Simulation summary

| Crystal | Space group | Case | Theory | Remark | Result |
|---|---|---|---|---|---|
| GaP | - | phosphorus self-interstitial, charge 0, Cs symmetry, atom: the defect's P, with 1 P and 1 Ga as neighbours | r2SCAN | - | single-atom (Einstein) wavenumber (stiffest axis, with all other atoms held) 436 cm-1; single-atom (Einstein) wavenumber (middle axis, with all other atoms held) 302 cm-1; single-atom (Einstein) wavenumber (softest axis, with all other atoms held) 127 cm-1 |
| Hf substituted at the W position in non-crystalline WSi2 | - | averaged over sites | RPBE on r2SCAN geometries | not checked against measurements; a learned potential made the glass | substitution energy (against bulk Hf and bulk W) -0.38 eV |
| baddeleyite-type HfO2 | - | titanium incorporated on the hafnium sublattice adjacent to barium incorporated on the hafnium sublattice, charge -3, spin 1/2, about C1 symmetry, nucleus: Hf with 7 O at 2.01 to 2.26 Å, 3.84 Å from the atom with the most spin | r2SCAN on HSE06 geometries | - | net spin on the atom (in its Voronoi cell) 0.006 electrons |
| amorphous As2Se3 | - | one H2O molecule, at one cell's bottleneck, centred 2.18 Å from the nearest atom of the undisturbed glass, closest contact H to Se 2.22 Å | r2SCAN on r2SCAN+rVV10 geometries | not checked against measurements; a learned potential made the glass; a lower path may be missing | barrier to permeation (highest point of the easiest path through the glass, relative to the free gas) 0.44 eV; barrier to diffusion (highest point of the easiest path through the glass, relative to the lowest site) 0.83 eV |
| reaction 2 CoCp(CO)2(g) + 9 AlH3(N(CH3)3)(g) → Co2Al9(s) + 9 N(CH3)3(g) + 2 CH3CHCH2(g) + 2 C2H4(g) + 4 CO(g) + 17/2 H2(g) | - | - | ωB97M(2) with measured sublimation enthalpies and rev-vdW-DF2's formation energy of the solid | the same calculation in ωB97M-V missed its lab check | reaction enthalpy at 298 K 2.46 eV |
| reaction of TaFI4 with HF to form TaF2I3 and HI in the gas phase | - | - | transition-state theory with Eckart tunneling on ωB97M-V//ωB97X-D3(BJ) | this method missed its lab check on rates | log10 of the rate constant in cm³ molecule⁻¹ s⁻¹ (100 °C, high-pressure limit) -13.4; log10 of the rate constant in cm³ molecule⁻¹ s⁻¹ (200 °C, high-pressure limit) -13.3; log10 of the rate constant in cm³ molecule⁻¹ s⁻¹ (300 °C, high-pressure limit) -13.2; log10 of the rate constant in cm³ molecule⁻¹ s⁻¹ (400 °C, high-pressure limit) -13.1 |
| orthorhombic (Pca2_1) Hf0.5Zr0.5O2(001) ferroelectric capacitor with W(110) electrodes at zero bias | - | 8 cation planes thick, ordered alloy, bcc W strained to the oxide's in-plane lattice, abrupt single-domain model, P relative to fluorite (cubic), polarization up, one extra H atom between cation planes 6 and 7 from the bottom, 79 Å² per H, neutral, plane index counted from the interface the polarization points away from | r2SCAN+rVV10 | not checked against measurements | mean cation Bader charge in cation plane 7 2.66 e; mean cation Bader charge in cation plane 8 2.24 e |
| clean (101)-oriented anatase-type TiO2 surface | - | O atom (bonded to H and C, and to Ti of the surface) of intact adsorbed EtOH, surface concentration Γ = 0.86 nm⁻² | PBEsol ΔSCF on r2SCAN+rVV10 geometries | - | core-level O 1s binding energy (from the vacuum level of the adsorbate-free surface, calibrated to one measured line) 538.82 eV; core-level O 1s binding-energy shift (relative to the substrate's own line) 3.15 eV |
| V_O near the SiO2/GaN interface on the polar faces of GaN | - | 1.1 Å into the amorphous SiO2 from interface 2, the N face, (000-1), of GaN against SiO2, total charge 0, reaction: Si-Si + H2O → Si-OH + H-Si | RPBE | one path at one site in one model; an end point may not be fully relaxed; not checked against measurements | forward barrier 2.11 eV |
| In-Zn-O in the amorphous phase (In:Zn at. ratio 1:5) | - | O atom (bonded to 4 Zn; 3.70 Å from the defect) at an O vacancy with one H 2.3 Å away (charge -1; as H on metal; the missing O was bonded to 1 In and 4 Zn; the metals nearest to the vacant site are Zn at 1.5 Å, Zn at 1.7 Å, Zn at 2.0 Å, Zn at 2.4 Å and In at 2.4 Å) | HSE06 on r2SCAN geometries | such values missed their lab check; a learned potential made the glass; it may ionize in a larger cell; metals trap two of the electrons, and in HSE06 such forms are almost never as stable as charge +1; the sign means little, as η is near 1 | quadrupole coupling C_Q of ¹⁷O 1.82 MHz |
| decomposition of HCHO* to CH2* + O* on the (110) surface of molybdenum precovered with ethylbenzene at 1.7 molecules per square nanometer | - | 1.75 nm² cell, PhEt: ethylbenzene | rev-vdW-DF2 | not checked against measurements; the search may have missed a lower arrangement of the layer | reaction energy (each species adsorbed separately) -1.61 eV |
| amorphous In-Ga-Zn oxide (In:Ga:Zn = 1:1:4) | - | O atom (bonded to 1 Ga and 2 Zn; 2.86 Å from the defect) at an O vacancy holding two H (charge 0; as two H on metals; the missing O was bonded to 1 In, 1 Ga and 2 Zn; nearest metals Ga at 1.8 Å, Zn at 2.1 Å, In at 2.4 Å, Zn at 2.6 Å and Ga at 3.3 Å) | r2SCAN | such values missed their lab check; a learned potential made the glass | quadrupole coupling C_Q of ¹⁷O 5.69 MHz; field-gradient asymmetry η 0.81 |
| amorphous In-Ga-Zn oxide (In:Ga:Zn = 3:1:2) | - | In atom (with a share of the trapped electrons; neighbours O at 2.20, 2.28, 2.29 and 2.38 Å; H at 1.83 Å; nearest metal Ga at 2.63 Å; 1.83 Å from the defect) at an O vacancy with one H 2.8 Å away (charge -1; as H on metal; the missing O was bonded to 1 In, 1 Ga and 2 Zn; the metals nearest to the vacant site are Ga at 1.5 Å, In at 1.8 Å, Zn at 2.7 Å, Zn at 2.9 Å and Zn at 3.0 Å) | r2SCAN | such values missed their lab check, which had only other elements; a learned potential made the glass; it may ionize in a larger cell; metals trap two of the electrons, and in HSE06 such forms are almost never as stable as charge +1 | quadrupole coupling C_Q of ¹¹⁵In -360 MHz; field-gradient asymmetry η 0.52 |
| adsorbate-free Ge(100) with buckled Ge-Ge dimers in a p(2×2) arrangement | - | C atom (in C4H10Ga; bonded to 3 H and C; one of 2 alike) of reacted GaEt3 (split into C4H10Ga (on Ge) and C2H5 (on Ge)), surface concentration Γ = 0.78 nm⁻² | HSE06 ΔSCF on r2SCAN+rVV10 geometries | not checked against measurements; other products may be lower | core-level C 1s binding-energy shift (relative to C bonded to 3 H and C in gaseous GaEt3) -1.04 eV |
| F⁻ attack on a TaO(OH)2-OTaO(OH)2 cluster representing Ta2O5 with Ta–O bond rupture in aqueous medium | - | 2 extra explicit H2O, [etchant] = 1 M, incoming ligand coordinates to the metal first | PBE0-D3(BJ)/SMD//B3LYP-D4 | this method missed its lab check; includes the metal's uptake of water; the metal may hold too few waters; forms with a further bridge, which can be much lower, were left out | Gibbs energy of the reactant complex relative to the separated reactants (25 °C) -47.5 kJ/mol; Gibbs energy of the first transition state relative to the separated reactants (Ta-F forms, 25 °C) -27.1 kJ/mol; Gibbs energy of the intermediate relative to the separated reactants (with the bond whole and a new group other than water on the metal, 25 °C) -76.1 kJ/mol; Gibbs energy of the product complex relative to the separated reactants (25 °C) -42.2 kJ/mol |
| subsurface interstitial O beneath the ferromagnetic Co(0001) surface | - | oxygen overlayer of 4.2 atoms/nm² (2 per cell), most loosely bound atom at its most stable interstitial site within a depth of 2.15 Å, others left adsorbed | rev-vdW-DF2 | - | vibrational frequency of O in the fixed host (lowest of three modes) 383 cm⁻¹; vibrational frequency of O in the fixed host (middle of three modes) 490 cm⁻¹; vibrational frequency of O in the fixed host (highest of three modes) 558 cm⁻¹ |
| Ge4SeS3 | P-1 | C on S's site, an ordered alloy, on the 2i site with 3 Ge neighbours at a mean 2.43 Å | HSE06 | - | distance from the C atom to its nearest neighbour, S (charge +4) 1.76 Å; displacement of the C atom from the lattice site (charge +4) 3.20 Å; distance from the C atom to its nearest neighbour, Ge (charge 0) 1.82 Å; displacement of the C atom from the lattice site (charge 0) 0.52 Å; distance from the C atom to its nearest neighbour, Ge (charge -1) 1.98 Å; displacement of the C atom from the lattice site (charge -1) 0.29 Å |
| ordered Hf0.5Zr0.5O2 | #7 | strontium incorporated on the hafnium sublattice adjacent to silicon incorporated on the hafnium sublattice, polar orthorhombic phase, Hf and Zr in alternate (001) planes, charge -1, spin 1/2, about C1 symmetry, nucleus: Sr with 8 O at 2.35 to 2.93 Å, part of the defect, 4.54 Å from the atom with the most spin | HSE06 | this charge is never the stable one | net spin on the atom (in its Voronoi cell) 0.005 electrons; net s spin on the atom (in its PAW sphere) 0.001 electrons; net p spin on the atom (in its PAW sphere) 0.002 electrons; net d spin on the atom (in its PAW sphere) 0.002 electrons; net f spin on the atom (in its PAW sphere) 0.001 electrons |
| C | Fd-3m | B on C's site next to O on C's site, charge -2, C1 symmetry, atom: the defect's B, with 1 O and 3 C as neighbours | RPBE at r2SCAN's lattice | - | single-atom (Einstein) wavenumber (stiffest axis, with all other atoms held) 1018 cm-1 |
| single iridium atom substituted into the tungsten lattice 1.5 Å beneath the (100) face | - | - | rev-vdW-DF2 | - | height of Ir above the clean surface's top atoms -1.25 Å; displacement of Ir from the lattice site 0.40 Å; distance from Ir to the nearest W 2.57 Å; Bader charge of Ir -1.09 e; largest displacement of a host atom 0.47 Å |
| InGaZnO4 | - | O recoil, layered Ga/Zn-ordered phase, b < a < c, coordinated to 2 Ga + 2 Zn, 182 atoms, T = 0 K, direction [-0.03 -1 -0.16] at 44° to the closest bond, passing 0.7 Å from the Ga atom 3.9 Å along the path, one run at 17.2 eV recoil | r2SCAN molecular dynamics | may be off, as a trajectory didn't conserve energy well | kinetic energy of the struck atom (at 3.12 fs) 15.82 eV; kinetic energy of the struck atom (at 3.91 fs) 15.06 eV; kinetic energy of the struck atom (at 5.5 fs) 13.20 eV; kinetic energy of the struck atom (at 8.9 fs) 10.23 eV; kinetic energy of the struck atom (at 12.78 fs) 8.72 eV; kinetic energy of the struck atom (at 19.33 fs) 5.89 eV |
| α-cristobalite SiO2(101) with 4.9 single silanols per nm² | - | reaction Ge-O-H* + InMe3 → Ge-O-InMe2* + CH4 (next cycle's ligand exchange; following O-H* + GeCl4 → O-GeCl3* + HCl and then O-GeCl3* + H2O → O-GeCl2(OH)* + HCl and then O-GeCl2(OH)* + H2O → O-GeCl(OH)2* + HCl and then O-GeCl(OH)2* + H2O → O-Ge(OH)3* + HCl; the grafted Ge is bonded to one O of the surface), 1.63 nm² cell | r2SCAN+rVV10 | - | H-C distance at the transition state (a bond that the reaction forms) 1.51 Å; In-O distance at the transition state (a bond that the reaction forms) 2.30 Å; O-H distance at the transition state (a bond that the reaction breaks) 1.14 Å; In-C distance at the transition state (a bond that the reaction breaks) 2.39 Å; lower bound on the transition state's imaginary frequency 962 cm-1 |
| SiC | #186 | O_i at the 90° C-core Shockley partial in the basal plane, 4H polytype, Burgers vector 1/3⟨1-100⟩, line along ⟨11-20⟩, glide plane (0001), core structure: glide set, with the double-period reconstruction, one defect per 12.3 Å of line | dielectric-dependent r2SCAN hybrid on r2SCAN geometries | the same calculation in r2SCAN missed its lab check in Si; the core shifts or is rebuilt, so it depends on the defects' spacing | binding energy to the dislocation (positive if they attract, Fermi level at mid-gap, charge +1 at the core and 0 in the bulk) 4.64 eV |
| Ag | #225 | boron interstitial at a coherent twin boundary (CTB) lying on (111), ΔE = E(site) − E(most stable bulk site) | r2SCAN (VASP) | not checked against measurements | site energy (1.2 Å from the fault's middle, beside 6 Ag) -0.061 eV; site energy (3.6 Å from the fault's middle, beside 6 Ag) -0.001 eV |